Cu replacing Al at the θ-CuAl2(001)/WC-type TaN(0001) coincidence interface (Al-terminated CuAl2, Ta-terminated TaN), lowest-energy position, area per antisite 1.08 nm², commensurate at 3:15 surface cells, twist angle of 15°, in-plane strains of 0.1% and -3.7% in TaN by r2SCAN (remark: an idealized interface, with no sites tried inside the TaN) => minimum Cu-Cu interatomic distance measured from the antisite atom 2.46 Å, nearest-neighbor Cu-Al distance from the antisite atom 2.49 Å, Bader charge on the Cu antisite atom -0.59 e, Voronoi polyhedron volume, Cu antisite 14.5 Å3